Computed values

- RbCuInBr6 (space group No. 1): r2SCAN+U+rVV10 ⟨V_Bader⟩(Rb) 29.1 Å³, ⟨V_Bader⟩(Cu) 13.0 Å³, ⟨V_Bader⟩(In) 15.4 Å³, ⟨V_Bader⟩(Br) 38.1 Å³
- C10H10N8 (space group No. 14): r2SCAN+rVV10 effective hole mass parallel to b 1.3 mₑ, m_h at 2° to [100] 15 mₑ
- Ti2Be17 (space group No. 194): DFT (r2SCAN) Be–Be nearest-neighbor distance 2.10 Å, minimum titanium–beryllium bond distance d_min 2.52 Å
- BiHfZrO6 (space group No. 35): DFT (r2SCAN) average volume per atom 13.5 Å^3/atom
- LaZn2Ga2 (space group No. 139): DFT (r2SCAN) E_f -0.55 eV per atom
- LaPt2As2 (space group No. 139): DFT (r2SCAN) absorptive part of the interband relative permittivity at 0.5 eV 52, absorptive part of the interband relative permittivity at 0.75 eV 26, absorptive part of the interband relative permittivity at 1 eV 17, absorptive part of the interband relative permittivity at 1.25 eV 20, absorptive part of the interband relative permittivity at 1.5 eV 17, absorptive part of the interband relative permittivity at 2 eV 11
- Sc6BiP2S3 (space group C2/m): DFT (r2SCAN) bulk modulus B_0 90 GPa
- SrRuO4Cl (space group No. 2): hybrid DFT (HSE06) magnitude of the largest Ru magnetic moment within atomic spheres 0.38 μB, magnitude of the largest O magnetic moment within atomic spheres 0.15 μB
- Li4RuH6 (space group No. 167): DFT (r2SCAN) elastic modulus c11 79.9 GPa, elastic modulus c12 15.8 GPa, elastic modulus c13 -4.3 GPa, elastic modulus c33 87.3 GPa, elastic modulus c44 17.1 GPa, elastic modulus c14 -2.0 GPa
- CeU3O8 (space group No. 65): r2SCAN+U uranium 5f occupation number per atom 2.6, DOS-weighted average of E − E_F over occupied U 5f states -2.02 eV, oxygen 2p occupation number per atom 4.7, DOS-weighted average of E − E_F over occupied O 2p states -4.56 eV
- Ra2DyCu2CoO7 (space group No. 47): r2SCAN+U electron m* (∥ b) 0.28 mₑ, electron effective mass along a 1.6 mₑ, c-axis electron effective mass 6.9 mₑ
- Bi2SnF8 (space group C2/m): DFT (r2SCAN) effective mass m_n* for electrons 14° away from [10−1] 0.63 mₑ, effective mass m_n* for electrons 14° away from [101] 1.4 mₑ, electron m* (∥ b) 13 mₑ
- TlScIn2Cl6 (space group R-3): r2SCAN+rVV10 shifted to the HSE06 gap ordinary-ray index of refraction at a wavelength of 589 nm 2.12, index of refraction for c-polarized light (589 nm) 2.20
- In3Se2 (space group No. 43): r2SCAN+rVV10 mean atoms-in-molecules (AIM) charge on In 0.62 e, mean atoms-in-molecules (AIM) charge on Se -0.93 e
- ScPt (space group No. 63): DFT (r2SCAN) CIELAB lightness L* 77, CIELAB a* 2, b* value 0.00, chroma in the CIE L*a*b* colour space 2
- NiFe2Cl8 (space group No. 12): hybrid DFT (HSE06) magnitude of the largest Fe magnetic moment within atomic spheres 3.89 μB, magnitude of the largest Ni magnetic moment within atomic spheres 1.66 μB, magnitude of the largest Cl magnetic moment within atomic spheres 0.20 μB
- Na3PtH4 (space group No. 63): DFT (r2SCAN) minimum platinum–hydrogen bond distance d_min 1.65 Å, minimum sodium–hydrogen bond distance d_min 2.28 Å
- BaSrAuZn (space group No. 38): DFT (r2SCAN) mean atoms-in-molecules (AIM) charge on Ba 1.07 e, mean atoms-in-molecules (AIM) charge on Sr 1.27 e, mean atoms-in-molecules (AIM) charge on Au -1.60 e, mean atoms-in-molecules (AIM) charge on Zn -0.74 e
- TlBi2ScO6 (space group No. 146): r2SCAN shifted to the HSE06 gap direct absorption edge (α = 1 μm⁻¹) 3.83 eV, computed blueshift of the absorption onset from the bandgap 0.21 eV, direct absorption edge (α = 10 μm⁻¹) 3.83 eV, optical absorption coefficient for vertical transitions at a wavelength of 589 nm 0.00 per μm, η_max of an ideal 0.5 μm thick solar cell (direct transitions only) 0.2 %
- LaPd3Al2 (space group No. 191): DFT (r2SCAN) bulk modulus B_0 124 GPa
- Na2CoV2O4F6·2H2O (space group No. 14): r2SCAN+U hydrogen 1s occupation number per atom 0.3, VBM-referenced center of mass of the occupied H 1s partial DOS -7.66 eV, fluorine 2p occupation number per atom 5.6, VBM-referenced center of mass of the occupied F 2p partial DOS -3.96 eV
- K3AlBi2 (space group No. 72): r2SCAN shifted to the HSE06 gap + spin-orbit coupling zero-frequency electronic refractive index 3.07, high-frequency dielectric constant 9.45, n(589 nm) 3.24, long-wavelength refractive-index anisotropy 0.289, 589 nm birefringence 0.804, direct absorption edge (α = 1 μm⁻¹) 0.73 eV
- Ca2C (space group No. 123): DFT (r2SCAN) N(E_F) 0.85 per eV per atom
- K2Ag2NpSe4 (space group No. 12): r2SCAN+rVV10 energy above the convex hull 0.0 meV per atom, crystal binding energy relative to isolated atoms 3.83 eV per atom, theoretical density 5.94 g/cc, formation energy with SOC -1.164 eV per atom
- RbAgCoCl4 (space group No. 11): hybrid DFT (HSE06) computed E_g (direct) 4.27 eV
- Ba4Sb2SiSe11 (space group Cmc21): r2SCAN + spin-orbit coupling valence-band spin splitting Δ_v 0.00 meV, energy separation of the spin-split conduction bands 0.00 meV
- PdCu6Au (space group No. 187): DFT (r2SCAN) Pd 4d PDOS at E_F (states/eV/Pd atom) 0.18, Cu 3d PDOS at E_F (states/eV/Cu atom) 0.092, Au 5d PDOS at E_F (states/eV/Au atom) 0.059
- Tl2Pb2Te3 (space group No. 12): r2SCAN+rVV10 average volume per atom 35.2 Å^3/atom
- La5AuSi2 (space group No. 140): DFT (r2SCAN) silicon 3p occupation number per atom 2.8, DOS-weighted average of E − E_F over occupied Si 3p states -2.09 eV
- Y4ZnBi (space group No. 216): DFT (r2SCAN) DOS at E_F with SOC 0.48 per eV per atom
- La2Mg3Pt2Al (space group Cm): DFT (r2SCAN) absorptive part of the interband relative permittivity at 3 eV 10, absorptive part of the interband relative permittivity at 5 eV 6.3
- RaGa2As2O7 (space group No. 155): DFT (r2SCAN) arsenic 4p occupation number per atom 1.7, VBM-referenced center of mass of the occupied As 4p partial DOS -3.37 eV, oxygen 2p occupation number per atom 5.0, VBM-referenced center of mass of the occupied O 2p partial DOS -2.61 eV